* RuZr, slab cut parallel to the (110) plane, around 11 angstroms thick, outermost ruthenium swapped out for platinum: r2SCAN density of states within about 0.2 eV of the Fermi level 0.382 states/eV per atom
* Al<sub>3</sub>Ga<sub>4</sub>Sb<sub>7</sub> (Cm), As<sub>Sb</sub> defect (site 1 of 7), 1/21 substitution: r2SCAN substitution energy -0.6 eV
* ordered Si<sub>1.25</sub>Ge<sub>1.75</sub>N<sub>4</sub> (P1), C<sub>N</sub> defect (site 10 of 16), 1/16 substitution: PBEsol net spin moment of the cell 1 μB, largest spin moment on one atom 0.583 μB
* Br<sub>6</sub>GeMg (R3), two-dimensional crystal, 1L nanosheet: HSE06 electron affinity 5.3 eV
* ordered Zr<sub>0.5</sub>Ti<sub>0.5</sub>Si<sub>2</sub> (Amm2), As<sub>Si</sub> defect (site 4 of 4), 1/20 substitution: LDA (remark: doubtful: it includes the strain energy of another functional's geometry) substitution energy 0.3 eV
* 2H-tungsten ditelluride (P6<sub>3</sub>/mmc), two-dimensional crystal, number of layers: 3: PBE0@PBE calculated smallest direct gap 2.195 eV
* covellite copper(II) sulfide (0001), film thickness 13.5 Å: PBE work function 3.7 eV
* Zn3SSeTe (P3m1), (11-20) surface, 6.1 Å film: PBE mean distance to the nearest neighbour 2.405 Å, distance between the film's outermost nuclei 4.822 Å, shortest distance between two atoms 2.284 Å
* HfMoO<sub>5</sub> (100) (Pmn2<sub>1</sub>), film thickness 9.6 Å: PBE0@PBE calculated band gap 3.9 eV
* cesium cadmium fluoride (R-3m), Sr<sub>Cs</sub> defect, +3% biaxial strain in the (111) plane (indexed on the ordered cell), 1 in 8: revPBE (remark: doubtful: it includes the strain energy of another functional's geometry) substitution energy -0.8 eV
* AsGa<sub>5</sub>N<sub>2</sub>PSb (Cm): optB88-vdW (remark: doubtful) density of states within about 0.4 eV of the Fermi level 0.093 states/eV per atom
* ordered Bi<sub>2</sub>Te<sub>1.5</sub>S<sub>1.5</sub>, two-dimensional crystal: PBE (remark: doubtful) hole mass (harmonic mean over directions) 0.296 m_e
* ordered PdGe<sub>0.5</sub>Si<sub>0.5</sub> (Pmn2<sub>1</sub>), In<sub>Ge</sub> defect, doped with 12.5% indium: r2SCAN density of states within about 0.4 eV of the Fermi level 0.258 states/eV per atom
* ClGa<sub>2</sub>ITe<sub>2</sub> (P2/m): PBE+D3(BJ) hole mass (harmonic mean over directions) 0.690 m_e
* yttrium dodecaboride (001) (Fm-3m), film thickness 11.2 Å: PBEsol mean distance to the nearest neighbour 1.761 Å, distance between the film's outermost nuclei 9.733 Å, shortest distance between two atoms 1.649 Å
* alpha-calcium hydride, Vac<sub>H</sub><sup>×</sup> defect (4-fold site), 24-atom supercell: PBEsol (remark: doubtful) net spin moment of the cell 1 μB, largest spin moment on one atom 0.068 μB
* C<sub>3</sub>Ge<sub>3</sub>Si<sub>4</sub>Sn<sub>2</sub> (P3m1): SCAN density of states within about 0.4 eV of the Fermi level 0.093 states/eV per atom
* rock-salt barium sulfide (110), film thickness 13.7 Å: PBE surface energy 0.6 J/m²
* CaHg<sub>2</sub>Sn<sub>2</sub>Sr<sub>3</sub> (P-4m2): HSE06@PBE calculated band gap 0.4 eV
* BiLi<sub>2</sub>NbO<sub>6</sub> (R-3): HSE06@PBE calculated widest gap near the Fermi level 2.689 eV, calculated gap between filled and empty levels 2.689 eV
* MgZnO2 (Pm), Sn substituting for Mg (site 3 of 3), 1 in 6: r2SCAN substitution energy 4.6 eV
* Zr4WC5 (R-3m), neutral Zr vacancy (site 2 of 2), 30-atom cell: PBEsol density of states within about 0.4 eV of the Fermi level 0.404 states/eV per atom
* PdAg3 (P-6m2): r2SCAN volume 17 Å³ per atom
* ZrTaW2Si8 (C222): PBE volume 15 Å³ per atom